formula & space group & system & functional & result \\
\hline
Si3N4 & - & recoiling N atom, β-Si3N4 structure, on a threefold axis, bonded to 3 Si, 182-atom cell at 0 K, kicked along [-0.96 1 -0.04 0.97], 15° from pointing at a bonded neighbour, on a line that passes 0.5 Å from the Si atom 1.7 Å ahead, one trajectory after a recoil of 42.8 eV & r²SCAN molecular dynamics & E$_{kin}$ of the PKA at 292.66 fs 0.13 eV; E$_{kin}$ of the PKA at 440.45 fs 0.34 eV \\
BN (boron nitride) & F$\bar{4}$3m & B PKA, primary knock-on atom with 4 bonds to N, given 35.7 eV of kinetic energy along [-1 -0.72 0.65], 11° from head-on with a bonded neighbor, aimed 0.3 Å wide of the N atom 1.5 Å ahead, one 184-atom simulation at 0 K & r²SCAN molecular dynamics & E$_{kin}$ of the PKA at 24.19 fs 1.42 eV; E$_{kin}$ of the PKA at 35.34 fs 1.94 eV; E$_{kin}$ of the PKA at 52.03 fs 1.14 eV; E$_{kin}$ of the PKA at 76.18 fs 0.71 eV; E$_{kin}$ of the PKA at 114.23 fs 0.47 eV; E$_{kin}$ of the PKA at 171.19 fs 0.25 eV \\
Si$_2$N$_2$O (disilicon dinitride oxide) & - & Si PKA, sinoite-type, c < b < a setting, N_3O_1 site, 200-atom supercell, 0 K, PKA direction ~3° from [$\bar{1}$00], 15° from a nearest-neighbour bond direction, impact parameter 0.2 Å to the Si atom 3.1 Å ahead, one run with a 27.1 eV PKA & r²SCAN molecular dynamics & E$_{kin}$ of the PKA at 3.3 fs 19.71 eV; E$_{kin}$ of the PKA at 4.98 fs 10.67 eV; E$_{kin}$ of the PKA at 7.77 fs 3.61 eV; E$_{kin}$ of the PKA at 11.31 fs 2.15 eV; E$_{kin}$ of the PKA at 16.22 fs 1.30 eV; E$_{kin}$ of the PKA at 24.4 fs 0.64 eV \\
Sb$_2$Te$_3$ (antimony(III) telluride) & - & Te PKA, tetradymite structure, 6 bonded Sb neighbours, 140-atom simulation cell, 0 K, lattice from r2SCAN+rVV10, PKA velocity along [0.07 -1 0.93 0.13], misaligned 47° from the nearest bond direction, straight-line closest approach 1.9 Å to the Te atom 4.0 Å downstream, single MD trajectory after a 13.1 eV recoil & r²SCAN molecular dynamics & E$_{kin}$ of the PKA at 881.9 fs 0.17 eV \\
AlSb (aluminum antimonide) & F$\bar{4}$3m & Sb PKA, 4-fold coordinated by Al, 144 atoms in the cell, 0 K, knock-on direction ≈3° from [100] and 52° from an outward bond vector, Al atom 4.7 Å ahead and 2.0 Å off that line, one run with recoil energy 13.1 eV & r²SCAN molecular dynamics & E$_{kin}$ of the PKA at 76.56 fs 4.34 eV; E$_{kin}$ of the PKA at 114.23 fs 1.52 eV; E$_{kin}$ of the PKA at 172.66 fs 0.12 eV; E$_{kin}$ of the PKA at 255.45 fs 0.23 eV; E$_{kin}$ of the PKA at 382.06 fs 0.01 eV; E$_{kin}$ of the PKA at 576.85 fs 0.04 eV \\
InGaAs2 & - & recoiling In atom, CuAu-ordered zinc blende structure, bonded to 4 As, 144-atom cell at 0 K, kicked along [-0.48 -0.73 1], 14° from pointing at a bonded neighbour, on a line that passes 0.6 Å from the As atom 2.5 Å ahead, one trajectory after a recoil of 10.9 eV & r²SCAN molecular dynamics & E$_{kin}$ of the PKA at 841.11 fs 0.11 eV \\
SiC (silicon carbide) & P6$_3$mc & C PKA, 4H, one of the symmetry-inequivalent sites, CN = 4 (Si), 192-atom box, 0 K, E$_{PKA}$ = 22.6 eV, directed away from a NN ~3° off the bond line, 68° to the closest NN direction, 112° to c, impact parameter b = 1.6 Å for Si at 3.2 Å downrange, single run & r²SCAN molecular dynamics & E$_{kin}$ of the PKA at 270.06 fs 0.08 eV \\